First-principles data

AgPt2Ga [I4/mmm, no. 139]
functional: mBEEF
formation enthalpy: -0.34 eV atom⁻¹

K2MgSiS4 [I-42m, no. 121]
functional: AM05
formation enthalpy: -1.11 eV atom⁻¹

K2TlPO4 [Imm2, no. 44]
functional: r2SCAN+D3(BJ)-ATM
formation enthalpy: -2.17 eV atom⁻¹

ordered Zn0.25Hg0.75Se [I-42m, no. 121]
functional: r2SCAN meta-GGA
formation enthalpy: -0.40 eV atom⁻¹

CuSbSn [F-43m, no. 216]
functional: DFT-LDA
formation enthalpy: 0.06 eV atom⁻¹

Ti2VZn [P4/mmm, no. 123]
functional: rVV10
formation enthalpy: -0.08 eV atom⁻¹

BaGa3Si [I4mm, no. 107]
functional: MS0
formation enthalpy: -0.34 eV atom⁻¹

Cd2PbZnSe4 [I-42m]
functional: HSE06 hybrid DFT
formation enthalpy: -0.67 eV atom⁻¹

MgAgZn [Imma, no. 74]
functional: WC
formation enthalpy: -0.22 eV atom⁻¹

Sb2S2Te [R3m]
functional: rVV10
formation enthalpy: -0.29 eV atom⁻¹

SrAg5 [P6/mmm, no. 191]
functional: DFT-LDA
formation enthalpy: -0.20 eV atom⁻¹

Sr2NaO2Br [R-3m, no. 166]
functional: r2SCAN meta-GGA
formation enthalpy: -2.39 eV atom⁻¹

CuAl2-type Ta2Ni [I4/mcm]
functional: HSE06 hybrid DFT
formation enthalpy: -0.22 eV atom⁻¹

TiZrMoIr [F-43m, no. 216]
functional: DFT (PBEsol)
formation enthalpy: -0.54 eV atom⁻¹

CaIrRuGe2 [I-4m2, no. 119]
functional: DFT-LDA
remark: doubtful: it includes the strain energy of another functional's geometry
formation enthalpy: -0.62 eV atom⁻¹

Ti3Mo2 [R-3m, no. 166]
functional: LAK
formation enthalpy: -0.09 eV atom⁻¹

ordered PdAl0.75In1.25 [P-43m, no. 215]
functional: DFT-LDA
formation enthalpy: -0.47 eV atom⁻¹

Ru2Ni3Ag [P4/mmm, no. 123]
functional: DFT-LDA
formation enthalpy: 0.17 eV atom⁻¹

Al4BAs5 [R3m, no. 160]
functional: LAK
remark: doubtful: it includes the strain energy of another functional's geometry
formation enthalpy: -0.34 eV atom⁻¹

ordered Ga2S2Te0.5Se0.5 [Imm2, no. 44]
functional: vdW-DF3-opt1
formation enthalpy: -0.67 eV atom⁻¹

TiTe2Se [P21/m, no. 11]
functional: HSE06+D3(BJ)
formation enthalpy: -0.77 eV atom⁻¹

CuAl4InO8 [R3m, no. 160]
functional: DFT-LDA
formation enthalpy: -2.63 eV atom⁻¹

InZrCu4 [F-43m]
functional: r2SCAN meta-GGA
formation enthalpy: -0.16 eV atom⁻¹

WPt5 [R32]
functional: HSE06 hybrid DFT
remark: doubtful: it includes the strain energy of another functional's geometry
formation enthalpy: -0.20 eV atom⁻¹

TaTi3 [I4/mmm, no. 139]
functional: DFT (PBEsol)
formation enthalpy: 0.09 eV atom⁻¹

ZrAuZn2 [Fm-3m, no. 225]
functional: RPA@r2SCAN
formation enthalpy: -0.31 eV atom⁻¹

VWSe2Te2 [P3m1, no. 156]
functional: optB86b-vdW
remark: doubtful: it includes the strain energy of another functional's geometry
formation enthalpy: -0.39 eV atom⁻¹

CuHg2BS4 [I-4, no. 82]
functional: revTPSS
remark: doubtful: it includes the strain energy of another functional's geometry
formation enthalpy: -0.16 eV atom⁻¹

Ti3Ru4Cu [Pmmm]
functional: r2SCAN meta-GGA
formation enthalpy: -0.54 eV atom⁻¹

CoCuSn4 [P4/mmm, no. 123]
functional: HSE06 hybrid DFT
remark: doubtful: it includes the strain energy of another functional's geometry
formation enthalpy: 0.10 eV atom⁻¹

AgLa2Y [I-4m2]
functional: PET-MAD-S 1.6 (machine-learned potential)
formation enthalpy: 0.01 eV atom⁻¹

Hf4Mn [I4/m, no. 87]
functional: r2SCAN+rVV10
formation enthalpy: 0.00 eV atom⁻¹